## AuBa2Li7 (space group I4/mmm, #139)
r²SCAN+rVV10 results
mass density: 3.12 g/cc
ΔE vs. competing phases: 12 meV atom⁻¹
cohesive energy per atom: 2.11 eV atom⁻¹
electronic DOS g(EF): 0.49 per eV per atom

## Ga4Ti2Te (space group P4/nmm, #129)
r²SCAN+rVV10 results
mass density: 7.00 g/cc
ΔE vs. competing phases: 32 meV atom⁻¹
cohesive energy per atom: 3.99 eV atom⁻¹
electronic DOS g(EF): 0.42 per eV per atom

## LiBiCl4 (space group P-1)
r²SCAN+rVV10 results
mass density: 4.13 g/cc
ΔE vs. competing phases: 28 meV atom⁻¹
cohesive energy per atom: 3.06 eV atom⁻¹

## BiSeI (space group Pnma, #62)
r²SCAN+rVV10 results
mass density: 6.95 g/cc
ΔE vs. competing phases: -20 meV atom⁻¹
cohesive energy per atom: 2.73 eV atom⁻¹
measured: density 7.16 g/cm³ (298 K, X-ray)

## Ga3Mg5 (space group I4/mcm, #140)
r2SCAN meta-GGA results
mass density: 3.42 g/cc
ΔE vs. competing phases: 29 meV atom⁻¹
cohesive energy per atom: 2.26 eV atom⁻¹
electronic DOS g(EF): 0.33 per eV per atom

## orthorhombic BaI2 (space group Pnma)
r²SCAN+rVV10 results
mass density: 5.19 g/cc
ΔE vs. competing phases: -304 meV atom⁻¹
cohesive energy per atom: 3.81 eV atom⁻¹
measured: density 5.15 g/cm³ (C23), cohesive energy 237 kcal/mol, or 3.426 eV per atom

## InRbSi2S6 (space group I4/mcm, #140)
r²SCAN+rVV10 results
mass density: 2.67 g/cc
ΔE vs. competing phases: 40 meV atom⁻¹
cohesive energy per atom: 4.07 eV atom⁻¹

## PdBaN (space group P42/mmc, #131)
r2SCAN meta-GGA results
mass density: 6.79 g/cc
ΔE vs. competing phases: 120 meV atom⁻¹
cohesive energy per atom: 4.18 eV atom⁻¹
electronic DOS g(EF): 0.41 per eV per atom

## NaScCr2O8 (space group I-4m2)
r2SCAN meta-GGA results
mass density: 3.44 g/cc
ΔE vs. competing phases: -30 meV atom⁻¹
cohesive energy per atom: 5.20 eV atom⁻¹

## BaSbS2F (space group Pmn21, #31)
r²SCAN+rVV10 results
mass density: 4.59 g/cc
ΔE vs. competing phases: 43 meV atom⁻¹
cohesive energy per atom: 4.37 eV atom⁻¹

## SnGe3Te4 (space group R3m)
r²SCAN+rVV10 results
mass density: 6.10 g/cc
cohesive energy per atom: 3.29 eV atom⁻¹

## TiBaS3 (space group Pnma, #62)
r2SCAN meta-GGA results
mass density: 4.17 g/cc
ΔE vs. competing phases: 54 meV atom⁻¹
cohesive energy per atom: 5.01 eV atom⁻¹

## Cs2Mo2O7 (space group P21/c)
r²SCAN+rVV10 results
mass density: 5.15 g/cc
ΔE vs. competing phases: 11 meV atom⁻¹
cohesive energy per atom: 5.32 eV atom⁻¹

## PbNa5Sb (space group R3m, #160)
r2SCAN meta-GGA results
mass density: 3.84 g/cc
cohesive energy per atom: 1.86 eV atom⁻¹
electronic DOS g(EF): 0.357 per eV per atom

## CeNCl (space group P4/nmm, #129)
r²SCAN+rVV10 results
mass density: 5.88 g/cc
ΔE vs. competing phases: -84 meV atom⁻¹
cohesive energy per atom: 5.71 eV atom⁻¹

## CuLiP (space group P4/nmm, #129)
DFT (PBEsol) results
mass density: 4.12 g/cc
electronic DOS g(EF): 0.34 per eV per atom